Calculations on CoPtGeSi (space group Pm) with PET-OMat-S (machine-learned potential) yield a shear modulus (Hill average) of 70.36 GPa, a Young's modulus (Hill average) of 184.6 GPa and a Poisson's ratio (Hill average) of 0.312.

Calculations on monoclinic Mg$_{2}$Zn$_{3}$CdO$_{6}$ (space group Cm) with SevenNet-l3i5 (machine-learned potential) yield a shear modulus (Hill average) of 36.36 GPa, a Young's modulus (Hill average) of 98.82 GPa, a highest zone-centre vibration of the computed cell of 555.0 cm⁻¹ and an energy of mixing from MgZn2O3 and MgCd2O3 in the Cm structure of 15.12 meV/atom.